vdW-DF-C09 gives a neutral arsenic vacancy (site 2 of 6) in monoclinic Al4As6GaIn (space group No. 8) (36-atom cell) (remark: doubtful: the moment doesn't fit the electron count, so bands are partly filled on this k-mesh) a computed widest DOS gap near the Fermi level E_F of 0.416 eV and a computed HOMO-LUMO gap of 0.000 eV.

PBEsol gives trigonal Al6As3PSb2 (space group No. 156) a computed widest DOS gap near the Fermi level E_F of 0.436 eV and a computed HOMO-LUMO gap of 0.436 eV.

HSE06 gives a neutral Sn interstitial in SnSiO3 (space group R-3) (30-atom cell) a computed widest DOS gap near the Fermi level E_F of 1.003 eV and a computed HOMO-LUMO gap of 0.974 eV.

RS-DDH gives AgBC4N4 (space group P-43m) a computed widest DOS gap near the Fermi level E_F of 8.362 eV and a computed HOMO-LUMO gap of 8.362 eV.